Within rev-vdW-DF2, Ti(CH3)Cl3 on Al-terminated γ-TiAl(110) with 8.8 H nm⁻² preadsorbed (supercell area of 1.37 nm²) is found to have a shortest bond from adsorbate Ti to surface Al of 2.70 Å, a shortest bond from adsorbate Ti to surface Ti of 2.78 Å, a shortest bond from adsorbate C to surface Al of 2.14 Å, a shortest bond from adsorbate Cl to surface Al of 2.32 Å, a Ti-C bond length within the adsorbate of 2.32 Å and a longest C-H bond length within the adsorbate of 1.11 Å.